According to transition-state theory on rev-vdW-DF2//r²SCAN+rVV10 (no better than guessing on published processes), the initial uptake of bis(cyclopentadienyl)dimethylhafnium after the inhibitor 3-hexyne (100 Pa; a layer with a one-molecule gap in each cell wherever it stays) on adsorbate-free W(110) against non-crystalline Si<sub>3</sub>N<sub>4</sub> with 4.3 NH<sub>2</sub> and 4.3 NH per square nanometre (precursor pressure of 10 Pa) (remark: this method missed its lab check on sticking probabilities; first steps on ideal surfaces, not a film's selectivity; one patch of a glass that a learned potential made; the limits are for a further step that takes 1 s or no time; the slab has a lower form; this approach missed its lab check on selectivity; uptake on W(110) is rough) has a lower limit of log10 of the uptake rate on W(110) over that on Si3N4 (350 °C) of -17.3 and a upper limit of log10 of the uptake rate on W(110) over that on Si3N4 (350 °C) of -15.2.